Formula  Space group  System  Method  Remark  Result
rock-salt LaS  Fm-3m  -  SevenNet-0 (machine-learned potential)  -  maximum zone-centre vibrational frequency of the computational cell 246.7 1/cm
monoclinic calcium tantalum oxide (Ca₂TaO₃)  #12  at the lattice parameters of Ca₂VO₃  PBEsol  -  maximum zone-centre vibrational frequency of the computational cell 494.1 1/cm
monoclinic CaO₂ (calcium dioxide)  #15  -  HSE06  -  maximum zone-centre vibrational frequency of the computational cell 961.1 1/cm
monoclinic KAgZn₃S₂O₂  #8  -  HSE06  -  maximum zone-centre vibrational frequency of the computational cell 559.8 1/cm
Mg2Al3GaO8  R-3m  -  r²SCAN  -  maximum zone-centre vibrational frequency of the computational cell 750.6 1/cm; energy of mixing ΔE_mix (reference states: MgAl₂O₄ and MgGa₂O₄, both in space group Fd-3m) 5.576 meV atom⁻¹
monoclinic KNaLi₂Be₄P₄  #12  -  r²SCAN  -  maximum zone-centre vibrational frequency of the computational cell 675.0 1/cm; energy of mixing ΔE_mix (reference states: NaLiBe₂P₂ and KLiBe₂P₂, both in space group P-3m1) 12.79 meV atom⁻¹
chalcopyrite magnesium silicon diphosphide  -  -  r²SCAN  -  maximum zone-centre vibrational frequency of the computational cell 480.6 1/cm
orthorhombic Rb₃ClBr₂  #71  -  HSE06  -  maximum zone-centre vibrational frequency of the computational cell 116.9 1/cm
cubic Mg-Hf-Ir-Al compound MgHfIrAl  #216  -  PBEsol  -  maximum zone-centre vibrational frequency of the computational cell 365.1 1/cm
orthorhombic BaSbO₂Cl  #63  -  r2SCAN+D3(BJ)-ATM  -  maximum zone-centre vibrational frequency of the computational cell 598.5 1/cm
CoO  Cmc21  -  SevenNet-l3i5 (machine-learned potential)  doubtful: it relaxed to a cell whose proportions differ from the given one's by over 8%  maximum zone-centre vibrational frequency of the computational cell 490.3 1/cm
monoclinic Ag₃Co₃SeS₅  #8  -  MACE-MPA-0+D3(BJ) (machine-learned potential)  -  maximum zone-centre vibrational frequency of the computational cell 312.3 1/cm
monoclinic BaMnSO  #11  (010) biaxial strain, ε = -1%  PBEsol  doubtful: it relaxed to a cell whose proportions differ from the given one's by over 8%  maximum zone-centre vibrational frequency of the computational cell 627.1 1/cm; largest local magnetic moment (spin contribution) 3.409 Bohr magnetons; ΔE vs. the undeformed cell 1.969 meV atom⁻¹; mean in-plane normal stress in the tension-positive convention -1.697 GPa
tetragonal yttrium tantalum arsenide (YTaAs)  #139  -  PBEsol  -  maximum zone-centre vibrational frequency of the computational cell 225.4 1/cm
cubic Ni-In compound NiIn₂  #225  -  HSE06  -  maximum zone-centre vibrational frequency of the computational cell 192.3 1/cm
tetragonal Fr₂AgBiBr₅Cl  #107  -  r²SCAN  -  maximum zone-centre vibrational frequency of the computational cell 206.3 1/cm; energy of mixing ΔE_mix (reference states: Fr₂AgBiCl₆ and Fr₂AgBiBr₆, both in space group Fm-3m) 2.459 meV atom⁻¹